First-principles data

Formula	Space group	Method	Remark	Enthalpy of formation [eV atom⁻¹]
trigonal Cu1 Pd1 Sb2	P$\bar{3}$m1	PBEsol	-	-0.3
Sr2ZnGa3	Pmm2	PBEsol	doubtful: it relaxed to a cell whose proportions differ from the given one's by over 8%	-0.4
tetragonal Cu3 Ir1 Pt2	P4/mmm	HSE06	-	0.0
triclinic Be1 P1 Sb3 Sn2 Zn1	P1	PET-OMat-S (machine-learned potential)	-	0.0
Y4Zr	I4/m	PBEsol	-	0.1
monoclinic Be3 Se3 Te1 Zn1	Pm	r2SCAN+SOC	-	-0.7
LiTaOsSi	F-43m	PBEsol	-	-0.5
Re2SSe3	P-3m1	LDA	doubtful: it includes the strain energy of another functional's geometry	-0.2
tetragonal Au1 Sn1 Sr1	P4/nmm	BEEF-vdW	-	-0.6
monoclinic Ag1 Au1 K2 S2	C2/m	HSE06	doubtful: it includes the strain energy of another functional's geometry	-0.8
monoclinic ordered Na$_{0.5}$Li$_{0.5}$HS	C2	r2SCAN	-	-0.9
hexagonal V1 Zn3	P6$_3$/mmc	r2SCAN	-	0.0
BaZn3In	I4mm	optB88-vdW	-	-0.3
orthorhombic Nb1 Ru3	Pmm2	HSE06	doubtful: it includes the strain energy of another functional's geometry	-0.1
Sc2Se3	R-3	PBEsol	-	-1.7
rhombohedral ordered PbSi$_{1.5}$Ge$_{2.5}$	R3m	HSE06	-	0.2